## CuCo6 (C2/m)
MEAM (force field) results
Hill shear modulus: 80.55 GPa
isotropic Young's modulus in the Voigt–Reuss–Hill (VRH) scheme: 211.8 GPa
Hill-averaged Poisson ratio: 0.314
v_L (polycrystal): 5.813 km s⁻¹
speed of sound (shear waves, polycrystal): 3.025 km s⁻¹
elastic Debye temperature θ_D: 449.9 K

## La2BaS4 (I-42d), Sb-for-S substitution, sublattice concentration 1/16
LDA results
remark: doubtful: it includes the strain energy of another functional's geometry
ΔE_sub: 3.63 eV

## Co4WNb (P-3m1)
r²SCAN results
a: 4.670 Å
unit cell dimension c: 7.659 Å

## RuCo2Ni3Al6 (P2/m)
PBEsol results
electronic density of states near the Fermi level (within about 0.4 eV): 0.432 states/eV per atom
spin polarization P close to the Fermi level: 3.97 %
maximum spin magnetic moment on a single atom: 0.270 μ_B

## Ni3Ta2 (P4/nmm), (110) face, t_film = 8.9 Å
r²SCAN+rVV10 results
surface energy: 2.72 J/m2

## TiPtGe2 (Pmc21), (010) surface, 12.9 Å film
r²SCAN+rVV10 results
calculated band gap: 0.00 eV

## Ga3Pd2Ca3Ge (P-62m), (10-10) face, t_film = 12.6 Å
HSE12 results
calculated band gap: 0.00 eV

## CdAl4SbP3Se (Pm)
WC results
remark: doubtful: it includes the strain energy of another functional's geometry
formation energy: -0.46 eV/atom

## ScY2As2 (P4/mbm), neutral Sc vacancy, cell size N_atoms = 30
HSE06 results
electronic density of states near the Fermi level (within about 0.4 eV): 0.481 states/eV per atom

## AlCo3Mn2 (Cmmm), (010) face, t_film = 17.8 Å
optB88-vdW results
work function φ: 4.70 eV

## CsICl6 (R-3m)
HSE06 results
calculated band gap: 3.06 eV

## K2LiSb (Cmcm), Zn substituting for Li, 1 in 8
mBEEF results
remark: doubtful: it includes the strain energy of another functional's geometry
ΔE_sub: 1.19 eV

## SnZrSe4 (Pmn2_1), 2D sheet, thickness of 3 layers
rVV10 results
work function φ: 5.97 eV

## In5AlN5As (P1), neutral In vacancy (site 1 of 5), 24-atom cell
PBEsol results
remark: doubtful: a missing or small moment may come from starting with too little spin, or none
electronic density of states near the Fermi level (within about 0.4 eV): 0.237 states/eV per atom

## ScIn2GaN4 (C2/m), (010) surface, 4.8 Å film
PBEsol results
remark: doubtful
work function φ: 4.35 eV

## NbTaSnO6 (Cm), neutral O vacancy (site 5 of 6), cell size N_atoms = 27
MVS results
calculated max. energy gap near E_F: 1.900 eV
calculated occupied-unoccupied gap: 1.900 eV